Simulation summary

* Sr₂MgZn in R3m, Cu substitutional on Mg, 1 in 7: r2SCAN DOS within ~0.4 eV of EF 0.882 states/eV per atom
* Hf2NbVN4 in Cm, (010) surface, 6.2 Å film: PBEsol vacuum work function 3.6 eV
* WMo₂AlN₄ in P3m1, neutral N-site vacancy (next to 1 Mo and 3 W), 32-atom cell, from the pure elements: PET-OMAD-S (machine-learned potential) ΔEf 1.4 eV
* Ca2AsI in P3m1: PBE0 calculated largest Eg near the Fermi energy 3.398 eV, calculated gap between the highest occupied and lowest unoccupied levels 3.398 eV
* HfTi₅Nb₂N₈ in I4/mmm: PBEsol elastic tensor component C33 676.4 GPa, elastic tensor component C44 153.3 GPa, Voigt-Reuss-Hill Poisson ratio ν_VRH 0.237
* Ag4Au5Cu6 in R3: BLYP (remark: doubtful: it includes the strain energy of another functional's geometry) enthalpy of formation 0.2 eV per atom
* GdHg(110) surface in Pm3̄m, 10.4 Å film: PBEsol total magnetic moment per atom 3.7 Bohr magnetons per atom
* Co13Ni3 in Amm2, neutral Ni vacancy (next to 10 Co and 2 Ni), 32-atom cell, Ni-rich: r2SCAN ΔEf 1.9 eV